DFT results

| Compound | System | Theory | Remark | Net s spin on the atom (in its PAW sphere) [electrons] | Net p spin on the atom (in its PAW sphere) [electrons] | Net d spin on the atom (in its PAW sphere) [electrons] |
|---|---|---|---|---|---|---|
| low-density non-crystalline InGaZnO4 (mass density 4.75 g/cm³) | In atom (neighbours O at 2.13, 2.15, 2.15, 2.24, 2.29 and 2.50 Å; nearest metal Ga at 3.09 Å; 2.07 Å from the defect) at an O vacancy (charge +1; the missing O was bonded to 1 In, 1 Ga and 2 Zn; nearest metals Ga at 2.0 Å, In at 2.1 Å, Zn at 2.7 Å, Zn at 2.8 Å and In at 3.3 Å) | LAK on r²SCAN geometries | a learned potential made the glass; this form is never the stable one in HSE06 | 0.004 | 0.001 | 0.001 |